Formula	System	Functional	Remark	Ionization potential [eV]
Zr2P2ClBr	2D sheet, biaxial strain ε_∥ = +2%	r²SCAN	doubtful	4.5
Ga2SeS	sheet	HSE06@PBE	doubtful	6.4
In3GaSe3S	2D sheet, biaxial strain ε_∥ = +1.2%	GGA-PBE	-	5.9
Mo2S3Se	2D sheet, biaxial strain ε_∥ = +2%	GGA-PBE	doubtful	5.9
As2Se3	sheet	GGA-PBE	-	5.2
GeInSbSe4	2D sheet	HSE06@PBE	-	5.6
germanium selenide (GeSe)	2D sheet, biaxial strain ε_∥ = -3%	GGA-PBE	-	4.1
BiSbI6	2D sheet, biaxial strain ε_∥ = +1.6%	WC	-	6.2
SnPtSe4	2D sheet, biaxial strain ε_∥ = -2%	DFT-LDA	-	5.5
NbMo2ReS8	2D sheet, biaxial strain ε_∥ = +3%	HSE	-	5.9
BiSbSe3	sheet	HSE	doubtful	6.0
GeSb2S4	2D sheet, biaxial strain ε_∥ = -0.5%	vdW-DF-cx	doubtful	5.9
SnSSe	2D sheet	HSE	doubtful	6.6
gallium telluride (GaTe)	2D sheet	PBE+D3(BJ)	-	5.3
lead(II) oxide (PbO)	2D sheet	HSE	-	5.1
GeSb2Se2Te2	2D sheet, +1.5% uniaxial strain along the shortest lattice vector	GGA-PBEsol	doubtful	5.6
tungsten ditelluride (WTe2)	2D sheet	revPBE	-	4.6
Hf2SnS6	sheet	WC	-	6.5
In3GaSe4	sheet, +1% biaxial strain in its plane	HSE06@PBE	doubtful	6.3
Bi2Se2Te	2D sheet	r²SCAN	doubtful	6.2
HfSnSe4	sheet	HSEsol	doubtful: the step to a band edge, which was taken from another method's bands, may not hold here	6.4
BiSbSeTe2	2D sheet	vdW-DF	doubtful	5.3
WSSe	2D sheet, biaxial strain ε_∥ = -1.5%	MS2	doubtful	5.9
Sn3Ge5S4Se4	sheet, +1% biaxial strain in its plane	HSE	doubtful	4.9